DFT results

HSE06 hybrid DFT predicts that rhombohedral ordered In0.125Al0.875As0.625P0.375 [R3m] has a computed E_g of 1.36 eV.

LC-ωPBE predicts that AlB2P2As [Imm2] has a computed E_g of 5.66 eV.

DD-PBE0 gives trigonal AlSiP [P3m1] (-4.5% [0001] uniaxial strain) a computed E_g of 1.15 eV.

QSGW predicts that zincblende magnesium selenide (+2.25% biaxial strain parallel to (111), zero out-of-plane strain) has a computed E_g of 4.70 eV. When unstrained MgSe (zincblende, F-43m) is measured, the band gap is 4.0 eV.

DFT-LDA predicts that monoclinic Tl2HSeBr [P21/m] has a computed E_g of 1.42 eV.

DD-r2SCANH gives orthorhombic SrPb4Se5 [Immm] a computed E_g of 1.50 eV.

HLE17 predicts that monoclinic K2InCoO4 [Cm] has a computed E_g of 1.81 eV.

HSE06 hybrid DFT predicts that orthorhombic Ca2PtO4 [Cmmm] has a computed E_g of 3.13 eV.

HSE06 hybrid DFT gives Na2N2Cl [C2/m] a computed E_g of 0.00 eV.

HSE06 hybrid DFT gives Rb2CrF4 [I4/mmm] (remark: doubtful) a computed E_g of 1.84 eV.

HSE06 hybrid DFT gives tetragonal GePbCSn [P-4m2] a computed E_g of 0.00 eV.

HISS predicts that V5Si [Cmmm] (at 4.5 GPa) has a computed E_g of 0.00 eV.